PBEsol run on In3TiSn2O6 [C2/m], C2/m order with 67% unlike pairs (remark: doubtful) finished: spin polarisation near the Fermi level = -1.38 %